Calculated properties

HSE predicts that Sn2(SO4)F2 (P2) has a computed least direct gap of 3.65 eV.